First-principles data

Crystal & Space group & Case & Functional & Remark & Result \\
\hline
amorphous In-Ga-Zn-O (In:Ga:Zn = 5:1:6) & - & In atom (bonded to 5 O at 2.09 to 2.54 Å), no defects, quench #1 & LAK on r2SCAN geometries & such values missed their lab check, which had only other elements; a learned potential made the glass & nuclear quadrupole interaction constant C_Q(¹¹⁵In) 275 MHz \\
one Nb atom on freestanding single-layer h-BN with an isolated B monovacancy & - & in its adsorbed configuration & r2SCAN+rVV10 & - & Bader charge of Nb 1.57 e; Hirshfeld moment on Nb 1.75 μ_B; net spin magnetization 2 μ_B; shortest niobium–nitrogen distance 1.96 Å \\
ZrO2:(Zn,Mo) in the polar Pca2₁ phase, on 3.12% and 3.12% of cation sites respectively & - & cell and ions relaxed to zero stress, single Zr30ZnMoO64 SQS cell, single-domain state, 1 along the long axis, 3 along P measured from the fluorite phase & r2SCAN+rVV10 & not checked against measurements & piezoelectric modulus d33 -2.8 pm/V; piezoelectric modulus d31 -5.8 pm/V; piezoelectric modulus d32 -3.4 pm/V; piezoelectric modulus d15 -4.1 pm/V; piezoelectric modulus d24 9.0 pm/V; substrate-clamped piezoelectric response d33,f along c -5.37 pm/V \\
monoclinic (P21/c) HfO2 with Ca on 3.12% of the cation sites and compensating vacancies on 1.56% of the O sites & - & clamped to the polar phase's (001) plane at -2% biaxial strain, in its own lowest orientation, one quasi-random Hf31CaO63 cell & DFT-LDA & not checked against measurements & average low-frequency dielectric constant at constant strain 16.5; clamped out-of-plane static dielectric constant with the long axis normal to the film and the 2-fold axis in-plane 14.2; ε_∞ (mean) 4.96; lowest eigenvalue of the clamped static dielectric tensor 13.9; middle principal static relative permittivity at fixed strain 17.3; highest principal static k value at fixed strain 18.2 \\
CH3NC* + O* → CH2NC* + OH* step on the (0001) surface of Ru & - & - & optB88-vdW//rev-vdW-DF2 & not checked against measurements & reaction energy for separately adsorbed reactants and products 0.76 eV \\
wurtzite BeO & P63mc & F on O's site, charge +1, atom: O with 4 Be at 1.58 to 1.68 Å, 2.7 Å from the defect & DFT (r2SCAN) & - & net Bader charge on O in the ground state -1.72 e; defect-induced change in the Bader charge on oxygen 0.00 e \\
lanthanum-doped Hf0.5Zr0.5O2 in the polar Pca2_1 phase, La on 6.25% of cation sites with compensating V_O on 1.56% of O sites & - & (001) film, -3% biaxial strain, one Hf15Zr15La2O63 SQS & DFT-LDA & not checked against measurements & calculated energy band gap (counting any defect levels) 3.69 eV \\
Hf–O bond scission in Hf(OH)3-OHf(OH)3, a molecular model of HfO2, via acidic hydrolysis with H3O⁺ in water & - & 1 further explicit water, etchant at 1 mol/L, hydrolysis & PBE0-D3(BJ)/SMD//B3LYP-D4 & this method missed its lab check; the change with temperature is unreliable; the metal has fewer neighbors than in many solids, so may react far more easily than its film; the metal may hold too few waters; with so few waters the separated reactants lie too high, so the etchant seems too reactive; ωB97M-V's barriers on metals are below measured ones; forms with a further bridge, which can be much lower, were left out & log10(k_Eyring/s⁻¹) per bond at 80 °C with 1 mol/L etchant 4.7; log10(k_Eyring/s⁻¹) per bond at 160 °C with 1 mol/L etchant 6.1 \\
Al-substituted rutile TiO2 (16-f.u. supercell, 2 Al_Ti, 1 oxygen vacancy) & - & lowest arrangement found, (110) film strained 50% of the way to the lattice of IrO2, space group Cm, the ideal rutile cell's axes a ≤ b, single domain at 0 K and fixed strain & DFT-LDA & the same calculation in r2SCAN+rVV10 missed its lab check; the rutile cell can't hold a distortion that may lower it; for one orientation of the dopants; the cell is polar, so this may be a frozen ferroelectric's response; undoped rutile TiO2 comes out much too soft & average total (electronic + ionic) dielectric constant 81.0; out-of-plane static dielectric constant 65.5; a-axis static dielectric constant 71.0; static dielectric tensor component ε_bb 71.0; static dielectric tensor component ε_cc 101 \\
O-deficient Si-doped monoclinic ZrO2 (P21/c), 6.25% of cations replaced by Si and 1.56% of O sites vacant without charge compensation & - & zero external stress, random alloy modelled by one Zr30Si2O63 SQS & DFT-LDA & not checked against measurements & short lattice constant of the pseudocubic cell 5.087 Å; second-longest pseudocubic lattice parameter 5.091 Å; longest edge of the pseudocubic cell 5.287 Å \\
amorphous-phase InGaZnO4 & - & Zn atom (bonded to 5 O; 3.94 Å from the defect) at an O vacancy (charge 0; the missing O was bonded to 3 In and 1 Ga; nearest metals In at 1.8 Å, In at 2.0 Å, In at 2.2 Å, Ga at 2.4 Å and Ga at 3.3 Å) & DFT (r2SCAN) & not checked against measurements; a learned potential made the glass; with the core hole its sign may differ & ΔE_B(Zn 1s, initial state) with respect to the pristine-film Zn average -0.41 eV; initial-state chemical shift of the Zn 1s XPS binding energy from the same atom's defect-free value 0.04 eV \\
Ga in place of one Cu atom 3.6 Å below the Cu(100) surface & - & - & RPBE on rescaled rev-vdW-DF2 geometries & the same calculation in rev-vdW-DF2 missed its lab check on pure metals & reaction energy of Ga-for-Cu substitution by GaH3 gas, with 3/2 H2(g) and solid Cu as by-products -1.52 eV; segregation energy E_seg with respect to the same type of site at a depth of 5.4 Å (negative if this site is favoured) 0.01 eV \\
polar orthorhombic (Pca21) ZrO2 with Nb on 12.5% of the cation sites and compensating vacancies on 3.12% of the cation sites & - & stress-free, one quasi-random Zr27Nb4O64 cell, uniform polarization reversal with oxygen crossing the cation planes, through Pbcm & DFT (r2SCAN) & not checked against measurements & switching barrier E_b 144.8 meV per formula unit; ΔE(reversed − initial), same dopant site occupancy 0.7 meV per formula unit; P_sp (half the switching charge along c) 69.3 μC/cm2 \\
reaction of [VO2(H2O)4]⁺ with H2O2 in water to give [VO(O2)(H2O)4]⁺ and H2O & - & ligand, in any protonation state: peroxide & PBE0-D3(BJ)/SMD//B3LYP-D4 with no outer waters & not checked against measurements, and ωB97M-V/SMD's mean absolute error on binding constants is 8.1 log units & log10(K_eq) at T = 25 °C 6.7 \\
cubic RuAl & Pm-3m, No. 221 & freestanding 1.04-nm-thick (100)-oriented thin film, 7 atomic layers thick, Al-terminated top and bottom, top side covered with 5.6 ordered F adatoms per nm² & DFT (r2SCAN) & - & relaxed interlayer spacing d_1,2 (layers numbered from the top) 1.353 Å; relaxed interlayer spacing d_2,3 (layers numbered from the top) 1.527 Å; relaxed interlayer spacing d_3,4 (layers numbered from the top) 1.493 Å \\
diamond cubic Si & Fd-3m, No. 227 & interstitial Ge atom, lowest-energy configuration for each charge state & hybrid DFT (HSE06) & - & ΔE^f (q = +2, E_F = E_v, hydrostatic, ΔV/V_0 = -1.5%) 154 meV; ΔE^f (q = +2, E_F = E_v, hydrostatic, ΔV/V_0 = +1.5%) -149 meV; formation energy shift for q = +2 at E_F = E_V under -2% in-plane biaxial strain on (001), energetically preferred orientation 443 meV; formation energy shift for q = +2 at E_F = E_V under +2% in-plane biaxial strain on (001), energetically preferred orientation 81 meV; E_form(ε = -1%) − E_form(ε = 0), uniaxial σ ∥ [110], q = +2, E_F = E_V, lowest-energy orientation 206 meV; E_form(ε = +1%) − E_form(ε = 0), uniaxial σ ∥ [110], q = +2, E_F = E_V, lowest-energy orientation 18 meV \\
attack of HF2⁻ in water that breaks the Si-Si bond (SiH2-SiH2) of cyclic SiH2(SiH2)3 (an a-Si cluster model) & - & explicit solvation by 3 further H2O, 1 mol dm⁻³ etchant, by an associative mechanism & ωB97M-V/SMD//B3LYP-D4 & this method missed its lab check; no saddle was found, so a constrained structure stands in for it & electronic energy of the third transition state relative to the separated reactants (Si-F forms and 2 H transfers) -13.6 kJ/mol \\
hydroxylated monoclinic-phase HfO2 (-111), OH site density 2.3 per nm² terminal plus 2.3 per nm² bridging & - & reaction O-H* + Hf(NEtMe)4 → O-Hf(NEtMe)3* + HNEtMe (first ligand exchange), 1.31 nm² surface cell & HSE06-D3(BJ)//r2SCAN+rVV10 & r2SCAN+rVV10 missed its lab check on barriers; a lower path may exist & energy barrier measured from the adsorbed state 0.19 eV; ΔE_TS with reactants at infinite separation as reference -2.57 eV; barrier for the back reaction of the adsorbed products 0.79 eV \\
bare MgO (100) substrate & - & C atom (bonded to 2 O, and to O of the surface) of intact adsorbed CO2, adsorbed at a surface density of 0.71 × 10¹⁴ per cm² & r2SCAN ΔSCF on r2SCAN+rVV10 geometries & less sure, as electrons probably drifted into a level that the hole pulls down & BE(C 1s) relative to E_vac of the surface prior to adsorption (single-line experimental calibration) 293.84 eV \\
CaF2(111) & - & reaction Ca* + F* + SiCl4(g) → CaCl* + SiFCl3(g) at a top Ca atom (originally bonded to 7 F), 1.52 nm² cell & RPBE//r2SCAN+rVV10 & not checked against measurements & ΔE of ligand uptake -0.45 eV \\
the reaction AlHBr2* → AlBr2* + H* on Al-terminated γ-TiAl(110) & - & - & r2SCAN+rVV10//rev-vdW-DF2 & the same calculation in rev-vdW-DF2 missed its lab check; the slab's lower magnetic state isn't used & E_a from the adsorbed reactant 0.17 eV; transition-state energy relative to the gas-phase reactant -2.15 eV \\
Ne/1H-MoS2 (one Ne atom, free-standing monolayer, one top-side V_S) & - & - & HSE06-D3(BJ) on r2SCAN+rVV10 geometries & r2SCAN+rVV10 missed its lab check on the few such cases measured; partly strain, at r2SCAN+rVV10's lattice constant & E_TS − E_sheet − E_gas for permeation 8.30 eV; barrier to pass through the sheet from its physisorption well on the upper side 8.36 eV \\
rutile GeO2 & - & interstitial Ru atom, at the energy minimum of the migration path & hybrid DFT (HSE06) & a rival form or path lies close; not checked against measurements & minimum principal component of the elastic dipole tensor, charge state +2, Fermi level at the valence band maximum (positive for expansion) 18.5 eV; P_2 (principal elastic dipole components ordered P_1 ≤ P_2 ≤ P_3, positive = expansive), q = +2, E_F = E_VBM 19.9 eV; largest principal value of the elastic dipole tensor in charge state +2 with the Fermi level at the VBM (positive for lattice expansion) 44.0 eV \\
4H-SiC & - & vacancy–P complex (V_Si–P_C), on the hexagonal site of C and the quasi-cubic site of Si, magnetic moment 1 μB at charge -2 and 0 μB at charge -3, metastable configuration at charge -3 & hybrid DFT (HSE06) & the same atoms are lower as another defect; such values missed their lab check & Franck–Condon relaxation energy in charge state -2 after a vertical transition from charge state -3 0.32 eV; mean number of phonons emitted (Huang–Rhys factor) on relaxing in charge state -2 from the charge -3 geometry 6.7; energy of the effective phonon mode at charge -2, 1D configuration coordinate for the -2/-3 transition 38 meV; Franck–Condon relaxation energy in charge state -3 after a vertical transition from charge state -2 0.35 eV; mean number of phonons emitted (Huang–Rhys factor) on relaxing in charge state -3 from the charge -2 geometry 6.9; energy of the effective phonon mode at charge -3, 1D configuration coordinate for the -2/-3 transition 42 meV \\
hydrogen interstitial near the heterointerface of an amorphous Al2O3 film on amorphous In3GaZn2O8 & - & within amorphous In3GaZn2O8, 2.8 Å off interface 1, attached to 1 O in charge state q = +1, to 1 In and 1 Zn in charge state q = -1 & TASK & one site in one model; its depth differs with its charge; the same calculation in HSE06 missed its lab check & defect effective U parameter centered on charge state 0 -3.88 eV \\
the reaction CH3CH(CH3)N* → CH3C(CH3)N* + H* on Si-terminated CoSi2(111) & - & - & RPBE//rev-vdW-DF2 & - & E_a from the adsorbed reactant 0.59 eV \\
isolated neutral Si–Hf diatomic system & - & lowest state identified, atoms colliding head-on, vs. initial relative kinetic energy & scalar-relativistic MP2 & not checked against measurements; lacks spin-orbit coupling, which matters here; less sure, as one determinant describes the pair poorly & distance of closest approach at 1 eV 1.798 Å; distance of closest approach at 3 eV 1.711 Å; distance of closest approach at 10 eV 1.531 Å \\
Cl/NH-terminated β-Si3N4(0001) (6.0 Cl/nm², 6.0 NH/nm²) & - & etch step (*N)2(*NH)SiCl + HF(g) + NH3(g) → (*N)2(*NH)SiF + HCl(g) + NH3(g) (HF replacing Cl, with NH3 as the proton's relay), 1.50 nm² surface cell & r2SCAN+rVV10 & the saddle covers only a later part of the step & change in outward dipole moment per cell from the initial surface to the transition state 0.99 e Å \\
gaseous SiFClBr⁺ & - & singlet, cation of: bromochlorofluorosilyl radical & ωB97X-D3(BJ) & - & zero-point vibrational energy (ZPVE) 0.181 eV \\
adsorbed Ir(CH3C(O)CC(CH3)O)(C2H4)2 on the (211) surface of iridium & - & - & RPBE//rev-vdW-DF2 & the same calculation in rev-vdW-DF2 missed its lab check & formation energy (reference phases: Ir(s), CH4(g), H2O(g), H2(g)) 10.44 eV \\
low quartz (SiO2) & - & B–As complex (B_Si–As_Si), lowest-energy configuration for each charge state & hybrid DFT (HSE06) & not checked against measurements & relaxation volume ΔV_rel of the 0 charge state -13.6 Å^3; dE_f/dε for biaxial strain in the (001) plane, tension positive, q = 0 54 meV/%; minimum ∂E_form/∂ε over orientations, uniaxial tension along [100] with lateral relaxation, charge state 0 14 meV/%; maximum ∂E_form/∂ε over orientations, uniaxial tension along [100] with lateral relaxation, charge state 0 44 meV/% \\
one Au atom on a free-standing trigonal-prismatic (1H) MoS2 monolayer lacking one S atom in the upper face and the S atom directly beneath it & - & - & HSE06+rVV10 on r2SCAN+rVV10 geometries & not checked against measurements & penetration barrier through the sheet from the landing site 3.09 eV \\